Crystal  Symmetry  Functional  Remark  Result
KCl(100) (Fm-3m) with a TaN(100) (Fm-3m) overlayer  -  r2SCAN+rVV10  -  minimum interfacial distance 2.95 Å; interfacial dipole energy 1.72 eV
a-Hf$_{2}$Sc$_{2}$O$_{7}$/GaN interface  -  r2SCAN with hybrid band edges  a learned potential made the glass; this method failed a lab check: barrier for electrons  electron tunneling barrier 1.90 eV
hexagonal Hf$_{6}$BSb$_{2}$  P-62m  r2SCAN  -  modulus of elasticity in shear 83 GPa; elastic modulus 207 GPa
BaO(100) (Fm-3m) deposited on AlInN$_{2}$(100) (Pmc2$_{1}$) [wurtzite (11-20)]  -  r2SCAN+rVV10 with HSE06 band edges  -  band offset VBM(BaO) − VBM(AlInN$_{2}$) -1.66 eV; band offset CBM(BaO) − CBM(AlInN$_{2}$) -0.953 eV
MgO(100) (Fm-3m) with a LaPd$_{3}$(100) (Pm-3m) overlayer  -  r2SCAN+rVV10  -  minimum interfacial distance 2.38 Å; interfacial dipole energy 1.53 eV
CaMoO$_{4}$(112) (I4$_{1}$/a) with an Au(111) (Fm-3m) overlayer  -  r2SCAN+rVV10  this method failed a lab check: work of separation  W$_{sep}$ 0.483 J m⁻²
K$_{2}$SiF$_{6}$(111) (Fm-3m) deposited on Sr$_{3}$V$_{2}$O$_{8}$(0001) (R-3m)  -  r2SCAN+rVV10 with HSE06 band edges  -  band offset VBM(K$_{2}$SiF$_{6}$) − VBM(Sr$_{3}$V$_{2}$O$_{8}$) -3.75 eV; band offset CBM(K$_{2}$SiF$_{6}$) − CBM(Sr$_{3}$V$_{2}$O$_{8}$) 1.22 eV
1L MoSe$_{2}$ on a Hf(10-10) electrode  -  r2SCAN+rVV10  -  unrelaxed W$_{sep}$ 1.77 J m⁻²; interfacial spacing 2.17 Å; contact work function 3.94 eV; vacuum level shift on adding the 2D layer 0.538 eV
N-terminated TaN(11−21) (ε-TaN type) covered by Ni(111)  -  r2SCAN+rVV10  -  W$_{sep}$ 3.18 J m⁻²; effective work of adhesion min(W$_{sep}$, 2γ_metal) 3.18 J m⁻²; Young contact angle θ$_{Y}$ 73.2 °; interfacial separation 1.06 Å
AlTaO4  Pbcn  r2SCAN  -  −ΔE$_{rxn}$ with solid Ni 0.00 eV per Ni atom; first-stage gravimetric Ni uptake capacity 0.0 %
Fm-3m RbI(100) on Cmce Bi2TeO6(010)  -  r2SCAN+rVV10  -  W$_{sep}$ 0.608 J m⁻²; minimum interfacial distance 2.73 Å; interfacial dipole energy -1.50 eV
Ni$_{2}$Ge on an InGaAs$_{2}$(110) substrate  -  r2SCAN  -  areal energy density of the interface 0.997 J m⁻²
Fm-3m Ar(110) on Ibam Na3AgO2(001)  -  r2SCAN+rVV10  -  W$_{sep}$ 0.102 J m⁻²; minimum interfacial distance 3.07 Å; interfacial dipole energy -0.115 eV
RbMnF$_{3}$(100) (Pm-3m) with a KMnF$_{3}$(100) (Pm-3m) overlayer  -  r2SCAN+rVV10  -  W$_{sep}$ 1.16 J m⁻²; minimum interfacial distance 2.05 Å; interfacial dipole energy -0.502 eV
DyNi2Si2  I4/mmm  r2SCAN  4f levels left out  calculated bandgap energy 0.0 eV
GaF$_{3}$(01-12) (R-3c) with a SiO$_{2}$(10-10) (P3$_{2}$21) overlayer  -  r2SCAN+rVV10  -  W$_{sep}$ 3.01 J m⁻²; minimum interfacial distance 1.65 Å; interfacial dipole energy 1.12 eV